First-principles data

According to HSE06 on r²SCAN geometries, an O atom (bonded to 2 In and 1 Ga at 1.82 to 2.35 Å) in a-InGaO (In:Ga = 2:1) (quenched sample no. 8, free of defects) (remark: such values missed their lab check; a learned potential made the glass) has a quadrupole coupling C_Q of ¹⁷O of -3.86 MHz.

According to DFT (r2SCAN), an O atom (bonded to 3 Ga; 3.04 Å from the defect) at an O vacancy (charge +2; the missing O was bonded to 3 Ga; nearest metals Ga at 1.9 Å, Ga at 1.9 Å, Ga at 2.0 Å, Ga at 3.5 Å and Ga at 3.6 Å) in a-InGaO (In:Ga = 1:5) (remark: such values missed their lab check; a learned potential made the glass) has a quadrupole coupling C_Q of ¹⁷O of 4.41 MHz and a field-gradient asymmetry η of 0.84.

At the LAK on r²SCAN geometries level, an O atom (bonded to 2 In and 2 Zn; 3.59 Å from the defect) at an O vacancy (charge +2; the missing O was bonded to 3 In and 1 Zn; nearest metals In at 2.3 Å, In at 2.5 Å, In at 2.6 Å, In at 2.8 Å and Zn at 2.9 Å) in a-InZnO (In:Zn = 2:1) (remark: such values missed their lab check; a learned potential made the glass; includes a lasting rearrangement of the glass) shows a quadrupole coupling C_Q of ¹⁷O of -2.52 MHz.

According to LAK on r²SCAN geometries, an O atom (bonded to 2 In and 2 Ga; 2.75 Å from the defect) at an O vacancy holding two H (charge 0; as two H on metals; the missing O was bonded to 3 Ga; nearest metals Ga at 1.9 Å, Ga at 2.3 Å, Ga at 2.7 Å, Ga at 3.0 Å and Ga at 3.3 Å) in a-InGaO (In:Ga = 1:2) (remark: such values missed their lab check; a learned potential made the glass; includes a lasting rearrangement of the glass) has a quadrupole coupling C_Q of ¹⁷O of -1.46 MHz.